When thermally activated (plasma-free) ALD of CoSi2 on CoSi2(111) with Si termination, half-cycles in the order CoCl2, SiH3Cl (doses: 10 Pa for 2 s then 100 Pa for 10 s, with 5 s purges) is calculated with a mean-field microkinetic model on optB88-vdW//rev-vdW-DF2 (worse than guessing on published processes) (remark: this model missed its lab check; growth from the precursor alone may be false; some by-products' volatility is assumed; saturation is unsure, as dense layers rebuild the surface; no growth of CoSi2; that may be false, as this functional puts deposition too far uphill; not yet steady), the net growth per cycle (GPC) of Co at 100 °C is 0.060 atoms/nm² and the net growth per cycle (GPC) of Si at 100 °C is 0.029 atoms/nm².
When thermal atomic layer deposition of CoSi on the Co/Si-terminated CoSi(100) surface using Co(iPr-DAD)2 followed by SiH4 (doses: 10 Pa for 2 s then 100 Pa for 10 s, with 5 s purges, iPr-dad: 1,4-diisopropyl-1,4-diazabutadiene) is calculated with a mean-field microkinetic model on rev-vdW-DF2 (worse than guessing on published processes) (remark: this model missed its lab check; growth from the precursor alone may be false; the model has no sink for the precursor's carbon, so any that stays limits growth; no growth of CoSi, with solid Si3N4 favoured; that may be false, as this functional puts deposition too far uphill; not yet steady), the net growth per cycle (GPC) of Co at 100 °C is 0.0083 atoms/nm² and the net growth per cycle (GPC) of Si at 100 °C is 0.017 atoms/nm².
When thermal ALD of cobalt films on Co(0001) from Co2(CO)8, with H2O as the second reactant (doses: 10 Pa for 2 s then 100 Pa for 10 s, with 5 s purges) is calculated with a mean-field microkinetic model on r²SCAN+rVV10//rev-vdW-DF2 (worse than guessing on published processes) (remark: this model missed its lab check; the model has no sink for the precursor's carbon, so any that stays limits growth; unlimited, CVD-like growth from an endless supply of gas), the net growth per cycle (GPC) of Co at 100 °C is 75 atoms/nm².